* CoMnO4H (P2/m, no. 10): GGA-PBE bulk modulus 216 GPa
* Ba2LaSc3O8 (P4mm, no. 99): GGA-PBE volume 15.3 Å³/atom
* Ti2AlB2 (Cmmm): r²SCAN calculated band gap 0.00 eV
* VFeCo2As2 (Pmn21, no. 31): r²SCAN formation energy -0.23 eV/atom